Simulation summary

Compound; System; Functional; Lowest optical phonon at the zone centre (negative if imaginary) [cm⁻¹]
marcasite-type ruthenium diantimonide; (001) biaxial strain, ε = -1%; DFT-PBEsol; 88.74
hexagonal indium nitride; (11-20) biaxial strain, ε = -2.25%; MACE-MPA-0 (machine-learned potential); 88.75